Calculated properties

[BEEF-vdW] InN (space group F-43m): calculated energy separation between the highest filled and lowest empty states = 0.000 eV